First-principles data

ordered SnMoS₃.₅Te₀.₅ (space group Cm), substitutional nitrogen impurity at the sulfur site (N_S) (site 4 of 5), 1-in-28 replacement by GGA-PBEsol -> substitution energy 1.16 eV
YPd₃Ga₄ (space group P4/mmm), substitutional silicon impurity at the gallium site (Si_Ga), 1-in-16 replacement by r²SCAN+D3(BJ) -> substitution energy 0.10 eV
Ti₃Ru₂Cu (space group P4/mmm), substitutional gold impurity at the copper site (Au_Cu), 1-in-4 replacement by GGA-PBEsol -> substitution energy -0.50 eV
2H-tantalum diselenide (space group P6₃/mmc), substitutional tin impurity at the tantalum site (Sn_Ta), 1-in-8 replacement by PET-OMat-S (machine-learned potential) (remark: doubtful: it includes the strain energy of another functional's geometry) -> substitution energy 2.94 eV
ZnGaAlSe3Te (space group P1), Sb substituting for Te, 1 in 5 by r²SCAN+D3(BJ)-ATM (remark: doubtful: it includes the strain energy of another functional's geometry) -> substitution energy 1.51 eV
Ca2Pt4Al3Si (space group P-4m2), Sn substituting for Al (5-fold site), 1 in 12 by r²SCAN -> substitution energy 0.96 eV
L12 AuCu3 (space group Pm-3m), Pt substituting for Cu, 1 in 24 by HSE -> substitution energy -0.38 eV
Rh₃Ge₂ (space group P3̄m1), substitutional tin impurity at the germanium site (Sn_Ge), 1-in-12 replacement by r²SCAN -> substitution energy 0.69 eV
3R-cuprous aluminate, substitutional arsenic impurity at the oxygen site (As_O), 1-in-14 replacement by HSE (remark: doubtful: it includes the strain energy of another functional's geometry) -> substitution energy 8.67 eV
purple plague (AuAl₂) (space group Fm3̄m), substitutional tantalum impurity at the aluminum site (Ta_Al), 1-in-32 replacement by r²SCAN+SOC (remark: doubtful: it includes the strain energy of another functional's geometry) -> substitution energy 1.75 eV
TaS₂H (space group R3m), substitutional selenium impurity at the sulfur site (Se_S) (site 1 of 2), 1-in-14 replacement by LAK (remark: doubtful: it includes the strain energy of another functional's geometry) -> substitution energy 0.45 eV
SrPd₄In₆ (space group I4̄2m), substitutional silver impurity at the palladium site (Ag_Pd), 1-in-12 replacement by optB88-vdW (remark: doubtful: it includes the strain energy of another functional's geometry) -> substitution energy 0.96 eV
Pd₃Ni₃GeSi₂ (space group P31m), substitutional gallium impurity at the silicon site (Ga_Si), 1-in-6 replacement by PET-OMat-S (machine-learned potential) -> substitution energy 0.31 eV
CaMo₆Se₈ (space group R3̄), substitutional iodine impurity at the selenium site (I_Se) (next to 1 Ca and 3 Mo), 1-in-16 replacement by r²SCAN -> substitution energy 0.81 eV
Co2FeSi (space group Fm-3m), Sb substituting for Si, 1 in 8 by LDA (remark: doubtful: it includes the strain energy of another functional's geometry) -> substitution energy 2.35 eV
delta-Al₃Ni₂, substitutional copper impurity at the aluminum site (Cu_Al) (6-fold site), 1-in-18 replacement by r²SCAN (remark: doubtful) -> substitution energy 1.67 eV